{"compound": "a-SiO2 with 4.1 surface OH sites per nm²", "system": "band of the Si-O stretch of O bonded to Mo and Si (mixed with the symmetric Mo-O stretch of O bonded to Mo and Si; the higher in wavenumber of 2 such; one mode per cell) at the reacting site before the step O-H* + (O)2MoCl3* → (O)3MoCl2* + HCl (earlier: MoCl5 binds at O-H and loses Cl as HCl, then the grafted group loses Cl as HCl to another O-H), 1.5 nm² surface cell", "method": "DFT (PBEsol)", "remark": "not checked against measurements; one small patch, and a learned potential made the glass", "surface-normal component of the infrared intensity per cell [km/mol]": 150}